KV5Se8 (Cm) by DFT (r2SCAN) -> EFG V_zz (K) -1.42 ×10²¹ V/m², electric field gradient asymmetry η at the potassium nucleus 0.96, magnitude of e²qQ/h at the K site 2.06 MHz, highest-frequency K NQR line 1.18 MHz
Na4ZnP2 (R-3m) by r²SCAN+rVV10 shifted to the HSE06 gap -> calculated energy difference ΔE (absorption onset minus band gap) 0.68 eV, direct optical absorption onset E_onset at 10 μm⁻¹ 2.86 eV, direct optical absorption coefficient α at λ = 589 nm 0.34 per μm, photovoltaic efficiency limit of a 0.5 μm film from direct optical transitions 13.1 %
Ca2AuZn4Si3 (P-4m2) by DFT (r2SCAN) -> mean Bader effective charge Q_B of Ca 1.41 e, mean Bader effective charge Q_B of Au -0.97 e, mean Bader effective charge Q_B of Zn 0.04 e, mean Bader effective charge Q_B of Si -0.67 e
Be(NH3)2F2 (P2_1/c) by r²SCAN+rVV10 -> hydrostatic pressure coefficient of the energy gap 137 meV/GPa, calculated band-gap deformation potential dE_g/d ln V -3.33 eV, calculated change in the smallest direct energy gap per unit volumetric strain -3.33 eV, bulk modulus B 24.3 GPa